With HSEsol, we obtain for the Be_Al–Be_Al pair in cubic aluminium arsenide (lowest-energy configuration for each charge state) (remark: the pair may not be bound; not checked against measurements) a (-/2-) double acceptor level above the valence band of 0.41 eV, a pressure derivative of the (-1/-2) level position above the valence-band maximum of 1 meV/GPa and a d[E_C − ε(-1/-2)]/dP of -21 meV/GPa.
With r2SCAN+rVV10 with HSE06 band edges, we obtain for Ir_Ga in gallium(III) antimonide-I (remark: an unsure finite-size correction; spin-orbit coupling matters here, and is left out; less sure for a partly filled d or f shell) a (+/0) donor level above the valence band of 0.20 eV, a (+/0) donor level below the conduction band of 0.68 eV, a (0/-) acceptor level above the valence band of 0.62 eV and a (0/-) acceptor level below the conduction band of 0.26 eV.
With DFT-HSE06, we obtain for the Mg_C–Hᵢ pair in diamond (carbon) (lowest-energy configuration for each charge state) a (0/-) acceptor level above the valence band of 2.04 eV, a pressure derivative of the (0/-1) level position above the valence-band maximum of 1 meV/GPa and a d[E_C − ε(0/-1)]/dP of 4 meV/GPa.
Calculations on an adatom of Ni on free-standing monolayer GeSe (puckered) with DFT-HSE06 (remark: the defect holds the carrier little better than the perfect sheet does; an unsure charge correction; a charge is only barely stable; such values missed their lab check) yield a (-/2-) double acceptor level above the valence band of 1.89 eV, a (-/2-) double acceptor level below the conduction band of 0.02 eV and a CTL (-1/-2) w.r.t. vacuum of -3.23 eV.
With DD-r2SCAN, we obtain for the Al_Si–Te_Si pair in elemental silicon-I (net magnetization 0 μB (q = +1), 1 μB (q = 0)) (remark: depends on the cell's size) a (+/0) donor level above the valence band of 1.01 eV and a (+/0) donor level below the conduction band of 0.14 eV.
With DFT-r2SCAN, we obtain for Ge_Hf in ordered Hf₀.₅Zr₀.₅O₂ (No. 7) (net magnetization 1 μB (q = +1), 0 μB (q = 0)) (remark: the host itself traps this carrier about as well; this method missed its lab check) a (+/0) donor level above the valence band of 0.05 eV and a (+/0) donor level below the conduction band of 4.41 eV.
With rev-vdW-DF2, we obtain for Ca_W defect in a free-standing 2H-WS₂ monolayer (remark: depends on the cell's size; such values missed their lab check) a (+/0) donor level above the valence band of -0.10 eV, a (+/0) donor level below the conduction band of 1.97 eV and a CTL (+1/0) w.r.t. vacuum of -6.03 eV.
Calculations on Mn on Al's site in rhombohedral LaAlO3 (R-3c) (net spin 4 μB at charge 0 and 5 μB at charge -1) with HISS (remark: this method missed its lab check) yield a (0/-) acceptor level above the valence band of 3.94 eV and a (0/-) acceptor level below the conduction band of 2.22 eV.
With G0W0 from r2SCAN + r2SCAN relaxation energies, we obtain for H_O in alpha-aluminium oxide (remark: the carriers may be the host's own; a charge may not be stable; the host's gap may be too narrow; not converged with the cell's size; not checked against measurements) a (0/-) acceptor level above the valence band of 7.72 eV.
With DFT-r2SCAN, we obtain for Ca on Al's site next to Hf on Al's site in wurtzite AlN (P63mc) (in its lowest form at each charge) (remark: not checked against measurements) a (0/-) acceptor level above the valence band of 4.72 eV, a pressure derivative of the (0/-1) level position above the valence-band maximum of 12 meV/GPa and a d[E_C − ε(0/-1)]/dP of 30 meV/GPa.
Calculations on Ni_Ge in rutile germanium oxide with G0W0 from r2SCAN + r2SCAN relaxation energies (remark: less sure for a partly filled d or f shell; the host's gap may be too narrow; not converged with the cell's size; not checked against measurements) yield a (0/-) acceptor level above the valence band of 2.07 eV.
Calculations on Au_Al in luzonite Ga₀.₇₅Al₀.₂₅As (No. 215) (atomically ordered alloy) with DFT-HSE06 (remark: spin-orbit coupling matters here, and is left out; less sure for a partly filled d or f shell) yield a (-/2-) double acceptor level above the valence band of 0.82 eV and a (-/2-) double acceptor level below the conduction band of 0.85 eV.
Calculations on F on O's site next to Mg on Si's site in α-quartz SiO2 (P3221) (net spin 1 μB at charge 0 and 0 μB at charge -1) with DFT-HSE06 yield a (0/-) acceptor level above the valence band of 1.93 eV and a (0/-) acceptor level below the conduction band of 5.90 eV.
With r2SCAN+rVV10 + spin-orbit coupling, we obtain for Sb_S defect in a free-standing 1T-ZrS₂ monolayer (remark: such values missed their lab check) a (0/-) acceptor level above the valence band of 1.07 eV, a (0/-) acceptor level below the conduction band of 0.42 eV and a CTL (0/-1) w.r.t. vacuum of -5.68 eV.
Calculations on Nb on Mo's site beside Cl on S's site in free-standing monolayer 2H-MoS₂ with r2SCAN+rVV10 (remark: such values missed their lab check) yield a (0/-) acceptor level above the valence band of 2.03 eV, a (0/-) acceptor level below the conduction band of -0.26 eV and a CTL (0/-1) w.r.t. vacuum of -4.13 eV.
With DD-RSH-CAM, we obtain for Er_Mg in cubic ordered Mg₀.₇₅Cd₀.₂₅Te (No. 215) (atomically ordered alloy) (remark: the carriers may be the host's own; spin-orbit coupling matters here, and is left out; this method missed its lab check; 4f levels left out) a (+/-) transition level above the valence band of 2.92 eV and a (+/-) transition level below the conduction band of 0.43 eV.